Ga3AlN4 (P-43m), V(Al) (q = 0), 32-atom cell by AM05 => net μ_spin per cell 3 μB, highest spin moment of any atom 0.538 μB
Mg3Zn2O5 (R-3m), N(O) (site 3 of 3), 1 in 20 by r²SCAN+D3(BJ) => net μ_spin per cell 1 μB, highest spin moment of any atom 0.476 μB
ScGa2AlO6 (R3), N substituting for O (site 2 of 2), 8.33% N by DFT (PBEsol) => net μ_spin per cell 1 μB, highest spin moment of any atom 0.497 μB
InGa2Al3N6 (P3m1), neutral Ga vacancy (site 2 of 2), 36-atom cell by DFT (PBEsol) (remark: doubtful: the moment doesn't fit the electron count, so bands are partly filled on this k-mesh) => net μ_spin per cell 2.63 μB, highest spin moment of any atom 0.457 μB
ScAl3O6 (R3), V(Al) (q = 0) (site 3 of 3), 40-atom cell by DFT (PBEsol) => net μ_spin per cell 3 μB, highest spin moment of any atom 0.258 μB
Pb2HfTiO6 (P4mm), In substituting for Pb, 1 in 6 by DFT (PBE) => net μ_spin per cell 1 μB
GeSi2O6 (C2), neutral Ge vacancy, 36-atom cell by DFT (PBE) => net μ_spin per cell 4 μB, highest spin moment of any atom 0.536 μB
Rh2CoNiAl4 (P4/mmm), Al(Co) (q = 0), 32-atom cell by DFT (PBEsol) (remark: doubtful) => net μ_spin per cell 0.892 μB
Ga3Al9O16N2 (P1), far pair by DFT (PBEsol) => net μ_spin per cell 2 μB, highest spin moment of any atom 0.566 μB, energy change ΔE on forming the pair from isolated defects 0.063 eV
TlPF6 (R-3m), Pb(Tl), under -1% of biaxial strain in the (0001) plane (on the ordered crystal's own axes), 1 in 4 by DFT (PBEsol) => net μ_spin per cell 1 μB, highest spin moment of any atom 0.200 μB
WMoSeTe3 (P3m1), neutral Mo-on-Se antisite, 24-atom cell by rev-vdW-DF2 (remark: doubtful) => net μ_spin per cell 0.211 μB, highest spin moment of any atom 0.090 μB
In2AlSb3 (P3m1), V(In) (q = 0) (site 1 of 4), 36-atom cell by DFT (PBE) (remark: doubtful: the moment doesn't fit the electron count, so bands are partly filled on this k-mesh) => net μ_spin per cell 0.550 μB, highest spin moment of any atom 0.044 μB
HfTi3O8 (C222), Nb substituting for Ti (site 1 of 2), 1 in 9 by DFT (r2SCAN) (remark: doubtful) => net μ_spin per cell 0.481 μB, highest spin moment of any atom 0.075 μB
hexagonal-diamond Ge, Ge(i) (q = 0), 48-atom cell by WC (remark: doubtful) => net μ_spin per cell 0.454 μB, highest spin moment of any atom 0.041 μB
Al2CS (R3m), Cl(S), 1 in 7 by DFT (PBE) (remark: doubtful) => net μ_spin per cell 0.102 μB, highest spin moment of any atom 0.002 μB
hexagonal WSi2, Mn(W), 1 in 9 by DFT (r2SCAN) (remark: doubtful: the moment doesn't fit the electron count, so bands are partly filled on this k-mesh) => net μ_spin per cell 1.444 μB, highest spin moment of any atom 1.924 μB